DFT results

SrPd [Cmcm, no. 63] / AM05 / calculated band gap: 0.00 eV
Na2Ga2O2SSe [Pm, no. 6], (001) biaxial strain, ε = -2% / evGW0@r2SCAN / calculated band gap: 4.50 eV
Hg3Zn5S5Se3 [P3m1, no. 156], (0001) biaxial strain, ε = -1.2% / r2SCAN+rVV10 (remark: doubtful: the gap is so narrow that the bands may be crossed or inverted) / calculated band gap: 0.04 eV
ZrTi2MoGe2 [P4mm, no. 99] / rSCAN / calculated band gap: 0.00 eV
lutetium oxide (Lu2O3) [C2/m, no. 12] / r²SCAN / calculated band gap: 4.38 eV [experiment: Lu2O3 (Ia-3): band gap 5.5 eV]
Ga3NAs2 [Imm2, no. 44] / HISS (remark: doubtful) / calculated band gap: 0.51 eV
Pb2ScTaO6 [P4/mmm] / HLE17 / calculated band gap: 2.20 eV
Pt6InGe [P4/mmm] / HISS+SOC / calculated band gap: 0.00 eV
ZrVNbN3 [P3m1], on the lattice of ZrTiNbN3 / HSE12s (remark: doubtful: the cell isn't fully relaxed) / calculated band gap: 0.00 eV
Ba3In2O5Se [P4/mmm, no. 123] / GW (G0W0@HSE06) / calculated band gap: 2.32 eV
L12 Pd3Sn [Pm-3m, no. 221] / LDA / calculated band gap: 0.00 eV
PdAl2 [Fm-3m], +6.75% shear strain between [110] and [001] / HSE / calculated band gap: 0.00 eV